Computed values

Formula; Symmetry; Method; Volume per atom [Å^3/atom]
Ca8Rh2Cu; Cm; r²SCAN; 30.0
BaCr5Se8; C2/m; r²SCAN; 21.7